α-Al2O3 (space group R-3c), N on O's site next to Zn on Al's site, charge -1, spin 1/2, about C1 symmetry, nucleus: O with 3 Al at 1.81 to 1.91 Å and 1 Zn at 2.19 Å, 2.67 Å from the atom with the most spin | r²SCAN on HSE06 geometries (remark: in a test radical the isotropic part was over 25% off the all-electron value) | isotropic hyperfine interaction with the oxygen-17 nucleus: -11.5 MHz | anisotropic ¹⁷O hyperfine coupling constant b (A∥ = a + 2b): -4.46 MHz
gas-phase dissociative ionization e⁻ + SbCl3(PMe3) → SbCl2(PMe3)⁺ + Cl + 2 e⁻ | CCSD(T)//ωB97X-D3(BJ) (remark: not checked against measurements) | 0 K thermochemical threshold energy: 9.10 eV
a-Ga-Zn-O (cation ratio Ga:Zn = 1:5), O atom (bonded to 3 Zn; 3.37 Å from the defect) at interstitial H (charge +1; as a hydroxyl; nearest metals Zn at 2.3 Å, Zn at 2.3 Å, Zn at 2.5 Å, Zn at 2.6 Å and Zn at 2.6 Å) | r2SCAN meta-GGA (remark: not checked against measurements; a learned potential made the glass; without the cell's charged background, about 0.2 eV higher per unit of positive charge; with the core hole its sign may differ) | O 1s binding energy shift without final-state effects, relative to the O average in the defect-free film: -0.17 eV | initial-state O 1s core-level shift (CLS) from the same atom's binding energy in the pristine structure: 0.31 eV
monoclinic HfO2 (space group P21/c), Nb on Hf's site next to interstitial H, net spin 0 μB at charge 0 and 1 μB at charge -1 | r2SCAN meta-GGA (remark: the host also self-traps holes; such barriers missed their lab check, and real ones can be far lower) | ΔEb for hole capture, q = -1 (classical, from potential energy curves along the configuration coordinate): 2.50 eV | non-radiative hole-capture barrier by Marcus theory, starting from charge state -1: 2.27 eV
single Ir adatom at a close-packed step on the Pt(100) surface | transition-state theory on PBEsol with r²SCAN+rVV10's prefactor (remark: the same calculation in r2SCAN+rVV10 missed its lab check on barriers; the adatom is metastable, as it's lower once it enters or rearranges the surface; functionals disagree on its spin) | per-path rate constant for adatom hopping on the terrace at 25 °C: 1e-12 s⁻¹ | per-path rate constant for adatom hopping on the terrace at 100 °C: 8e-08 s⁻¹ | per-path rate constant for adatom hopping on the terrace at 250 °C: 0.031 s⁻¹ | per-path rate constant for adatom hopping on the terrace at 400 °C: 38 s⁻¹
4H-silicon carbide, sulfur replacing carbon next to boron replacing silicon (S_C–B_Si), 4H host, defect with charge +1 and Cs point-group symmetry | r2SCAN meta-GGA | interatomic distance d_B–C from the defect B, averaged over 3 adjacent C atoms: 1.689 Å | total spin magnetic moment: 0 μB
surface-hydroxylated bixbyite-structured In2O3(111) bearing 3.4 bridge-bonded OH per nm², C atom (in C5HF6O2; bonded to 3 F and C; C-F 1.32 to 1.35 Å, C-C 1.55 Å) of reacted hexafluoroacetylacetone (enol) (split into C5HF6O2 (on In) and H (on O)), 0.56 nm⁻² coverage | r²SCAN on r²SCAN+rVV10 geometries (remark: other products may be lower) | Bader effective charge of carbon in the ground state: 1.85 e
GaN (gallium nitride), nitrogen monovacancy next to manganese replacing gallium (V_N–Mn_Ga), charge 0, spin 5/2, about Cs symmetry, nucleus: Ga with 4 N at 1.92 to 1.96 Å, 3.29 Å from the atom with the most spin, mean of 2 alike | HSE06 hybrid DFT | ⁶⁹Ga quadrupolar coupling constant CQ: -7.96 MHz | EFG asymmetry (Vxx − Vyy)/Vzz: 0.26 | atomic spin population (Voronoi partitioning): 0.007 electrons | net s-electron spin within the atom's projector augmented-wave sphere: 0.003 electrons | site-projected net spin of p character (PAW sphere): 0.003 electrons | d-orbital spin population in the atom's PAW sphere: 0.002 electrons
Pb2ZrTiO6 (PZT 50/50) (space group #160), silver interstitial (Ag_i) | DD-RSH-CAM (remark: a lower state may be missing; this method missed its lab check on levels) | emission FWHM at 300 K for electron capture in charge state +2: 0.68 eV
SiO2 (α-cristobalite) (101) with 2.4 (CH3)3SiO– and 2.4 OH per nm², one impact of a neutral 50 eV Ar atom, incident along the normal, on a line that passes 1.79 Å from H 0.4 Å above the top and 1.19 Å from H 0.1 Å below the top, slab at 0 K, depths below the host's highest atom, negative above it | r²SCAN molecular dynamics (remark: one trajectory, not a mean) | instantaneous projectile kinetic energy (t = 26.5 fs): 44.42 eV | instantaneous projectile kinetic energy (t = 30.9 fs): 43.90 eV | instantaneous projectile kinetic energy (t = 43.6 fs): 14.28 eV | instantaneous projectile kinetic energy (t = 50.5 fs): 4.53 eV | instantaneous projectile kinetic energy (t = 138.5 fs): 0.53 eV | instantaneous projectile kinetic energy (t = 260.4 fs): 0.14 eV
zircon-type hafnium silicate, oxygen monovacancy next to a silicon-on-hafnium antisite defect (V_O–Si_Hf), most stable geometry for each charge state | HSE06 hybrid DFT (remark: not checked against measurements) | formation energy relative to the unstrained crystal at -1.5% hydrostatic volume strain, defect charge 0: -198 meV | formation energy relative to the unstrained crystal at +1.5% hydrostatic volume strain, defect charge 0: 163 meV | formation energy at -2% (001) biaxial strain relative to the unstrained crystal, q = 0: -682 meV | formation energy at +2% (001) biaxial strain relative to the unstrained crystal, q = 0: 459 meV | change in defect formation energy at -1% strain under uniaxial stress along [100] for charge state 0, most favorable orientation: -227 meV | change in defect formation energy at +1% strain under uniaxial stress along [100] for charge state 0, most favorable orientation: 38 meV
SiH3N(CH3)2* → SiH2N(CH3)2* + H* on F-precovered, Si-terminated Mo3Si(110) (14.8 F/nm²), 1.35 nm² of surface per periodic cell | RPBE//rev-vdW-DF2 (remark: the surface itself rearranges; counts from the reactant's rearranged layer; the top may be too high, as its layer is in a higher form than the reactant's; may include a further rebuilding of the surface; any barrier to entering the layer is left out; the saddle is mainly another motion than the bond's breaking) | ETS relative to the gas-phase reactant: 1.63 eV